With rev-vdW-DF2//r2SCAN+rVV10, we obtain for the reaction Hf(NMe2)4 → C8H23HfN4* + H* (by C-H scission; Hf(NMe2)4 = tetrakis(dimethylamido)hafnium) at a full inhibitor layer of aniline (bound by aniline → C6H6N* + ½ H2; 2.0 per nm²) on clean (0001) surface of cobalt (simulation cell cross-section 1.47 nm²) (remark: not checked against measurements; an unconfirmed saddle; the inhibitors move aside, over an unknown barrier) a TS energy relative to separated reactants of -0.27 eV and an E$_{TS}$ − E$_{IS}$, with the adsorbed state as initial state (IS) of 0.70 eV.
With optB88-vdW//r2SCAN+rVV10, we obtain for the reaction [S]* + Hf(OtBu)4 → OtBu* + [S]Hf(OtBu)3* (Hf(OtBu)4 = tetrakis(tert-butoxo)hafnium) at a full inhibitor layer of butanethiol (bound by BuSH → C4H9* + S* + ½ H2; 2.7 per nm²), less one molecule per cell, on clean (110) surface of tungsten (simulation cell cross-section 1.48 nm²) (remark: not checked against measurements; from a constrained structure, not a true saddle) a TS energy relative to separated reactants of -0.10 eV and an E$_{TS}$ − E$_{IS}$, with the adsorbed state as initial state (IS) of 1.45 eV.
Calculations on the reaction Ru(dmbd)(CO)3 → Ru(dmbd)(CO)2* + CO* (Ru(dmbd)(CO)3 = tricarbonyl(2,3-dimethylbutadiene)ruthenium) at a full inhibitor layer of aniline (bound by aniline → C6H6N* + ½ H2; 4.5 per nm²), less one molecule per cell, on clean (100)-oriented TiN surface (simulation cell cross-section 1.78 nm²) with optB88-vdW//r2SCAN+rVV10 (remark: not checked against measurements) yield a TS energy relative to separated reactants of 0.46 eV, an E$_{TS}$ − E$_{IS}$, with the adsorbed state as initial state (IS) of 1.14 eV, a TS energy on the inhibited surface relative to that on the uninhibited surface, each at its best site of 1.30 eV and a reaction energy before product desorption, relative to the separated reactants of 0.41 eV.
Calculations on the reaction N-H* + Hf(NMe2)4 → N-Hf(NMe2)3* + HNMe2 (Hf(NMe2)4 = tetrakis(dimethylamido)hafnium) at a full inhibitor layer of trichloro(propyl)silane (bound by Si(nPr)Cl3 + H* → SiC3H7Cl2* + HCl; 2.6 per nm²), less one molecule per cell, on amorphous Si3N4 with 4.3 NH2 and 4.3 NH per nm² (1.16 nm² cell) with HSE06-D3(BJ)//r2SCAN+rVV10 (remark: not checked against measurements; its edge-sharing tetrahedra may be unusually reactive; one patch of a glass that a learned potential made; the slab has a lower form) yield a TS energy relative to separated reactants of 0.45 eV, an E$_{TS}$ − E$_{IS}$, with the adsorbed state as initial state (IS) of 1.14 eV, a TS energy on the inhibited surface relative to that on the uninhibited surface, each at its best site of 1.38 eV, a reaction energy before product desorption, relative to the separated reactants of 0.11 eV and a ΔE$_r$ for non-interacting reactants going to non-interacting products of 0.01 eV.
Calculations on the reaction [C4H12NSi]* + Hf(NMe2)4 → NMe2* + [C4H12NSi]Hf(NMe2)3* (Hf(NMe2)4 = tetrakis(dimethylamido)hafnium) at a full inhibitor layer of (dimethylamino)trimethylsilane (bound by SiMe3(NMe2) → SiC4H12N* + CH3*; 0.9 per nm²) on clean amorphous Al$_2$O$_3$ (simulation cell cross-section 1.11 nm²) with rev-vdW-DF2//r2SCAN+rVV10 (remark: not checked against measurements; a higher saddle may lie on the way; an unconfirmed saddle; one patch of a glass that a learned potential made) yield a TS energy relative to separated reactants of 0.18 eV and an E$_{TS}$ − E$_{IS}$, with the adsorbed state as initial state (IS) of 1.15 eV.
With r2SCAN+rVV10, we obtain for the reaction Si-N + HF → Si-F + H-N of one molecule with one Si-N bond in SiOCN (amorphous, 11 at% H, model formula Si$_{40}$O$_{40}$N$_{18}$C$_{10}$H$_{14}$) (one site selected as typical, initial bond length 1.72 Å, attacked Si linked to 2 O and 2 N, leaving-group N to 3 Si at 122° and 127° to the bond being broken) (remark: barely checked against measurements; the glass is a bond-switching model; probably about 0.2 eV too low, to judge by coupled cluster on molecules; the attacked bond doesn't fully break) an energy of the transition state with respect to the separated reactants (free molecule and glass) of 0.88 eV and an energy barrier relative to the most stable pre-reaction complex at the bond of 1.35 eV.
Calculations on the reaction Mo(NtBu)2(NMe2)2 → Mo(NtBu)(NMe2)2* + NtBu* (Mo(NtBu)2(NMe2)2 = bis(tert-butylimido)bis(dimethylamido)molybdenum) at a full inhibitor layer of (dimethylamino)trimethylsilane (bound by SiMe3(NMe2) → SiC5H14N* + ½ H2; 2.0 per nm²), less one molecule per cell, on bare Mo(110) (1.54 nm² cell) with rev-vdW-DF2//r2SCAN+rVV10 (remark: not checked against measurements; the inhibitors move aside, over an unknown barrier) yield a TS energy relative to separated reactants of -2.23 eV, an E$_{TS}$ − E$_{IS}$, with the adsorbed state as initial state (IS) of 0.57 eV, a TS energy on the inhibited surface relative to that on the uninhibited surface, each at its best site of 1.97 eV and a reaction energy before product desorption, relative to the separated reactants of -2.94 eV.
With r2SCAN+rVV10, we obtain for the reaction P-O + H2O → P-OH + H-O of one molecule with one P-O bond in amorphous Si$_{28}$B$_6$P$_4$O$_{75}$ (BPSG, 3 B : 2 P : 14 Si) (search over bonds of this kind, lowest result) (remark: barely checked against measurements; the glass is a bond-switching model; probably about 0.2 eV too low, to judge by coupled cluster on molecules; a higher saddle may lie on the way; the H passes by way of another atom) an energy of the transition state with respect to the separated reactants (free molecule and glass) of 0.67 eV.
With PBE0-D3(BJ) on r2SCAN+rVV10 geometries, we obtain for the reaction Si-O + HF → Si-F + H-O of one molecule with one Si-O bond in Zn$_2$SiO$_4$ in the amorphous state (average of 2 typical bonds) (remark: barely checked against measurements; a learned potential made the glass; probably about 0.2 eV too low, to judge by coupled cluster on molecules; the search is unsure in glasses with a metal; many such bonds gave no path; the molecule may have easier ways to react; at some sites a higher saddle may lie on the way) an energy of the transition state with respect to the separated reactants (free molecule and glass) of 1.24 eV.
With r2SCAN+rVV10, we obtain for the reaction [C6H5N]H* + Hf(NMe2)4 → [C6H5N]Hf(NMe2)3* + HNMe2 (Hf(NMe2)4 = tetrakis(dimethylamido)hafnium) at a full inhibitor layer of aniline (bound by aniline + OH* → C6H6N* + H2O; 2.7 per nm²) on a-TiO$_2$ (4.1 OH/nm²) (simulation cell cross-section 1.46 nm²) (remark: not checked against measurements; one patch of a glass that a learned potential made) a TS energy relative to separated reactants of -0.50 eV, an E$_{TS}$ − E$_{IS}$, with the adsorbed state as initial state (IS) of 1.81 eV, a reaction energy before product desorption, relative to the separated reactants of -1.53 eV and a ΔE$_r$ for non-interacting reactants going to non-interacting products of -0.86 eV.
With PBE0-D3(BJ) on r2SCAN+rVV10 geometries, we obtain for the reaction Si-CH3 + H2 → Si-H + CH4 of one molecule with one Si-CH3 bond in organosilicate glass (SiCOH) with two methyl groups to three Si (modelled as Si27C18O45H54) (at one 1.83 Å bond picked as typical, with the attacked Si bonded to 3 O and 1 C, and the leaving C to 3 H and 1 Si at angles of 109°, 111° and 112° to the bond) (remark: barely checked against measurements; the glass is a bond-switching model; other bonds change too; probably about 0.2 eV too low, to judge by coupled cluster on molecules) an energy of the transition state with respect to the separated reactants (free molecule and glass) of 2.99 eV and an energy barrier relative to the most stable pre-reaction complex at the bond of 3.07 eV.
Calculations on the reaction O-[C6H11]* + HfCl4 → O-HfCl3* + [C6H11]Cl at a full inhibitor layer of 3-hexyne (bound by hexyne + H* → C6H11*; 2.7 per nm²) on amorphous MoO3 with 4.1 OH per nm² (a model of molybdenum's native oxide) (1.46 nm² cell) with r2SCAN+rVV10 (remark: not checked against measurements; from a constrained structure, not a true saddle; its electronic state is in doubt; one patch of a glass that a learned potential made; other bonds change too) yield a TS energy relative to separated reactants of -0.49 eV and an E$_{TS}$ − E$_{IS}$, with the adsorbed state as initial state (IS) of 0.50 eV.
Calculations on the etch step (*Si)2SiBr2 + Br(g) → (*Si)SiBr3 + *Si• (Br• breaking the Si-Si back bond; once the site has reacted with 1 HBr) on H-terminated Si(111) with one H per top-layer Si atom (1.15 nm^2 surface supercell) with RPBE//r2SCAN+rVV10 (remark: r2SCAN+rVV10 missed its lab check on barriers; its electronic state is in doubt; semilocal DFT tends to lower or remove radicals' barriers; the path was followed in a higher electronic state; the saddle covers only a later part of the step; without the halogen atom's spin-orbit coupling) yield a TS energy relative to separated reactants of -0.36 eV.
Calculations on the reaction [C2H3O2]* + AlMe3 → Me* + [C2H3O2]AlMe2* (AlMe3 = trimethylaluminium) at a full inhibitor layer of acetic acid (bound by AcOH → C2H3O2* + ½ H2; 7.6 per nm²) on clean (0001) surface of ruthenium (simulation cell cross-section 1.57 nm²) with optB88-vdW//r2SCAN+rVV10 (remark: not checked against measurements) yield a TS energy relative to separated reactants of 0.96 eV and an E$_{TS}$ − E$_{IS}$, with the adsorbed state as initial state (IS) of 1.74 eV.
With rev-vdW-DF2 on r2SCAN+rVV10 geometries, we obtain for the reaction Si-N + NH3 → Si-NH2 + H-N of one molecule with one Si-N bond in amorphous Si4O5N2 (at one 1.76 Å bond picked as typical, with the attacked Si bonded to 3 O and 1 N, and the leaving N to 3 Si at angles of 111° and 119° to the bond) (remark: barely checked against measurements; a learned potential made the glass; probably about 0.2 eV too low, to judge by coupled cluster on molecules; a higher saddle may lie on the way) an energy of the transition state with respect to the separated reactants (free molecule and glass) of 2.48 eV and an energy barrier relative to the most stable pre-reaction complex at the bond of 2.42 eV.
Calculations on the reaction O-H* + Ru(tmm)(CO)3 → O-Ru(CO)3(tmm·H)* (Ru(tmm)(CO)3 = tricarbonyl(trimethylenemethane)ruthenium) at a full inhibitor layer of aniline (bound by aniline + OH* → C6H6N* + H2O; 4.2 per nm²) on Cu$_2$O(100) with a bridging OH density of 5.6 nm⁻², as a model of the native oxide on Cu (simulation cell cross-section 1.43 nm²) with r2SCAN+rVV10 (remark: not checked against measurements; from a constrained structure, not a true saddle) yield a TS energy relative to separated reactants of 3.45 eV, an E$_{TS}$ − E$_{IS}$, with the adsorbed state as initial state (IS) of 3.98 eV and a TS energy on the inhibited surface relative to that on the uninhibited surface, each at its best site of 3.26 eV.
With rev-vdW-DF2//r2SCAN+rVV10, we obtain for the reaction O-H* + MoCl5 → O-MoCl4* + HCl at a full inhibitor layer of butyl(dimethylamino)dimethylsilane (bound by SiMe2(nBu)(NMe2) + H* → SiC6H15* + C2H7N; 2.1 per nm²), less one molecule per cell, on a-SiO$_2$ (4.1 OH/nm²) (simulation cell cross-section 1.45 nm²) (remark: not checked against measurements; one patch of a glass that a learned potential made; the slab has a lower form) a TS energy relative to separated reactants of 0.09 eV, an E$_{TS}$ − E$_{IS}$, with the adsorbed state as initial state (IS) of 0.72 eV, a TS energy on the inhibited surface relative to that on the uninhibited surface, each at its best site of 0.40 eV, a reaction energy before product desorption, relative to the separated reactants of -0.51 eV and a ΔE$_r$ for non-interacting reactants going to non-interacting products of -0.18 eV.
With rev-vdW-DF2 on r2SCAN+rVV10 geometries, we obtain for the reaction Si-N + H2 → Si-H + H-N of one molecule with one Si-N bond in SiBCN (amorphous, 8 at% H, model formula Si$_{28}$B$_{24}$N$_{54}$C$_8$H$_{10}$) (single site selected for low E$_{TS}$, d(Si–N) = 1.86 Å, attacked Si bonded to 3 N + 1 C, leaving N to 3 Si, ∠Si–N–Si = 107° and 119° from this bond) (remark: barely checked against measurements; the glass is a bond-switching model; this glass's gap and easiest reactions may be those of defects; probably about 0.2 eV too low, to judge by coupled cluster on molecules) an energy of the transition state with respect to the separated reactants (free molecule and glass) of 1.00 eV and an energy barrier relative to the most stable pre-reaction complex at the bond of 0.97 eV.
Calculations on the reaction O-H* + MoOF4 → O-MoF4(OH)* on hydroxylated monoclinic ZrO2(-111), with 4.5 bridging OH per nm² (1.33 nm² cell) with ωB97M-V//r2SCAN+rVV10 (remark: r2SCAN+rVV10 missed its lab check on barriers; other bonds change too) yield a TS energy relative to separated reactants of -1.31 eV.
With ωB97M-V//r2SCAN+rVV10, we obtain for the reaction O-H* + Ru(tmm)(CO)3 → O-Ru(CO)3(tmm·H)* (Ru(tmm)(CO)3 = tricarbonyl(trimethylenemethane)ruthenium) at a full inhibitor layer of (dimethylamino)trimethylsilane (bound by SiMe3(NMe2) + H* → SiC3H9* + C2H7N; 2.5 per nm²), less one molecule per cell, on amorphous HfO2 with 6.7 OH per nm² (1.19 nm² cell) (remark: not checked against measurements; one patch of a glass that a learned potential made) a TS energy relative to separated reactants of 1.06 eV, an E$_{TS}$ − E$_{IS}$, with the adsorbed state as initial state (IS) of 1.91 eV, a TS energy on the inhibited surface relative to that on the uninhibited surface, each at its best site of 0.51 eV and a reaction energy before product desorption, relative to the separated reactants of -0.36 eV.
With r2SCAN+rVV10, we obtain for the reaction O-GaEt2* + H2O → O-GaEt(OH)* + C2H6 (co-reactant's ligand exchange; following O-H* + GaEt3 → O-GaEt2* + C2H6; the grafted Ga is bonded to two O of the surface) on a-InGaZnO$_4$ with 6.9 OH/nm² (periodic surface cell, 1.16 nm²) (remark: this method missed its lab check on barriers; a lower path may exist; one patch of a glass that a learned potential made) a transition state energy with respect to the isolated reactants of 0.36 eV and a reverse barrier from the adsorbed products of 1.54 eV.
With r2SCAN on r2SCAN+rVV10 geometries, we obtain for the reaction Si-N + HBr → Si-Br + H-N of one molecule with one Si-N bond in Si$_2$N$_2$O in the amorphous state (one bond picked for low TS energy, r = 1.72 Å, attacked Si coordination: 1 O + 3 N, leaving N coordination: 3 Si (87°, 122° to the bond)) (remark: barely checked against measurements; a learned potential made the glass; probably about 0.2 eV too low, to judge by coupled cluster on molecules; the highest of 2 saddles; the attacked bond doesn't fully break) an energy of the transition state with respect to the separated reactants (free molecule and glass) of 1.07 eV and an energy barrier relative to the most stable pre-reaction complex at the bond of 0.21 eV.
With rev-vdW-DF2//r2SCAN+rVV10, we obtain for the reaction Cl* + Ge2H6 → H* + GeH2(GeH3)Cl on Si$_{0.5}$Ge$_{0.5}$(100)(2×1) at 1 ML Cl coverage (one Cl on each dimer atom) (simulation cell cross-section 1.22 nm²) (remark: r2SCAN+rVV10 missed its lab check on barriers; a lower path may exist; one random arrangement of the alloy) a TS energy relative to separated reactants of 1.04 eV.
With PBE0-D3(BJ) on r2SCAN+rVV10 geometries, we obtain for the reaction Si-O + HF → Si-F + H-O of one molecule with one Si-O bond in Si$_{32}$C$_{16}$O$_{48}$H$_{32}$ model of organosilicate glass (SiCOH) in which one bridge in four is CH$_2$ (one bond chosen for a low TS, 1.63 Å long, coordination 3 O + 1 C at the attacked Si and 2 Si at the leaving O, angle at that O 138°) (remark: barely checked against measurements; the glass is a bond-switching model; probably about 0.2 eV too low, to judge by coupled cluster on molecules; the highest of 2 saddles) an energy of the transition state with respect to the separated reactants (free molecule and glass) of 0.53 eV and an energy barrier relative to the most stable pre-reaction complex at the bond of 0.97 eV.
With optB88-vdW//r2SCAN+rVV10, we obtain for the reaction RuCp2 → C10H9Ru* + H* (by C-H scission; RuCp2 = bis(cyclopentadienyl)ruthenium) on clean (111) surface of platinum (simulation cell cross-section 1.07 nm²) (remark: r2SCAN+rVV10 missed its lab check on barriers; a higher saddle may lie on the way; its electronic state is in doubt) a TS energy relative to separated reactants of -0.78 eV.
With r2SCAN on r2SCAN+rVV10 geometries, we obtain for the reaction Si-Si + HCl → Si-Cl + H-Si of one molecule with one Si-Si bond in Si$_{40}$C$_{44}$H$_{60}$ model of a-SiC:H at 42 at% H (one representative reaction site, Si(a)–Si(b) = 2.39 Å, attacked Si(a) bonded to 1 H, 2 C, 1 Si, leaving Si(b) bonded to 2 C, 2 Si, ∠Si(a)–Si(b)–X = 95°, 115°, 130°) (remark: barely checked against measurements; the glass is a bond-switching model; probably about 0.2 eV too low, to judge by coupled cluster on molecules; the highest of 2 saddles) an energy of the transition state with respect to the separated reactants (free molecule and glass) of 2.62 eV and an energy barrier relative to the most stable pre-reaction complex at the bond of 1.93 eV.
Calculations on the reaction O-H* + Hf(NMe2)4 → O-Hf(NMe2)3* + HNMe2 (Hf(NMe2)4 = tetrakis(dimethylamido)hafnium) at a full inhibitor layer of acetic acid (bound by AcOH + OH* → C2H3O2* + H2O; 5.7 per nm²), less one molecule per cell, on wurtzite CoO(0001) with 5.7 bridging OH per nm² (a model of native cobalt oxide) (simulation cell cross-section 1.40 nm²) with HSE06-D3(BJ)//r2SCAN+rVV10 (remark: not checked against measurements) yield a TS energy relative to separated reactants of 0.84 eV, an E$_{TS}$ − E$_{IS}$, with the adsorbed state as initial state (IS) of 1.68 eV, a reaction energy before product desorption, relative to the separated reactants of 0.05 eV and a ΔE$_r$ for non-interacting reactants going to non-interacting products of -0.40 eV.
Calculations on the reaction Si-O + HCl → Si-Cl + H-O of one molecule with one Si-O bond in phosphosilicate glass (PSG) with P:Si = 1:8 (Si$_{32}$P$_4$O$_{74}$ model) (attack on the Si of an SiO4 unit at one 1.63 Å bond chosen for a low saddle point, leaving O shared by 2 Si with a bridging angle of 127°) with r2SCAN on r2SCAN+rVV10 geometries (remark: barely checked against measurements; the glass is a bond-switching model; probably about 0.2 eV too low, to judge by coupled cluster on molecules) yield an energy of the transition state with respect to the separated reactants (free molecule and glass) of 0.85 eV and an energy barrier relative to the most stable pre-reaction complex at the bond of 0.96 eV.
With PBE0-D3(BJ) on r2SCAN+rVV10 geometries, we obtain for the reaction Mg-O + H2O → Mg-OH + H-O of one molecule with one Mg-O bond in MgAl$_2$O$_4$ in the amorphous state (average of 3 typical bonds) (remark: barely checked against measurements; a learned potential made the glass; probably about 0.2 eV too low, to judge by coupled cluster on molecules; the search is unsure in glasses with a metal; at some sites the attacked bond doesn't fully break) an energy of the transition state with respect to the separated reactants (free molecule and glass) of 1.01 eV.
Calculations on the reaction Si-H + NH3 → Si-NH2 + H2 of one molecule with one Si-H bond in amorphous SiCN:H dielectric whose H atomic fraction is 39% (represented by Si$_{36}$N$_{22}$C$_{28}$H$_{54}$) (one representative bond, length 1.47 Å, reacting Si center with 1 H and 3 N neighbors, departing H with 1 Si) with r2SCAN+rVV10 (remark: barely checked against measurements; the glass is a bond-switching model; probably about 0.2 eV too low, to judge by coupled cluster on molecules) yield an energy of the transition state with respect to the separated reactants (free molecule and glass) of 1.72 eV and an energy barrier relative to the most stable pre-reaction complex at the bond of 2.18 eV.
With PBE0-D3(BJ) on r2SCAN+rVV10 geometries, we obtain for the reaction Si-H + H2O → Si-OH + H2 of one molecule with one Si-H bond in H$_{12}$Si$_{108}$ model of a-Si:H with 10% H (at one 1.5 Å bond picked for a low transition state, with the attacked Si bonded to H at 1.50, Si at 2.30, Si at 2.32 and Si at 2.32 Å, and the leaving H to 1 Si) (remark: barely checked against measurements; a learned potential made the glass; some cells of the glass have a lower form; probably about 0.2 eV too low, to judge by coupled cluster on molecules) an energy of the transition state with respect to the separated reactants (free molecule and glass) of 1.25 eV.
With rev-vdW-DF2//r2SCAN+rVV10, we obtain for the reaction BH3(g) → BH2* + H* (dissociative adsorption; BH2 goes to the Sn atom and H to the Ge atom) at the two atoms of one dimer (bare Ge and bare Sn) on clean Ge(001)-2×1 (2.56 nm² cell) (remark: r2SCAN+rVV10 missed its lab check on barriers) a transition state energy with respect to the isolated reactants of -0.71 eV and a backward reaction barrier of 0.22 eV.